First-principles data

With HSE06, we obtain for monoclinic InSbS (space group C2/m) a calculated direct gap E_g^dir of 1.88 eV.

With r2SCAN+rVV10, we obtain for tetragonal TaInN₂ (space group I4̄2d) a net spin moment of 0.00 μB/atom.

With rev-vdW-DF2, we obtain for trigonal Bi₂Pt (space group P31m) a net spin moment of 0.00 μB/atom.

Calculations on trigonal ZnGeTeO₆(0001) surface (space group P312) with r²SCAN yield a surface energy σ of 0.60 J m-2.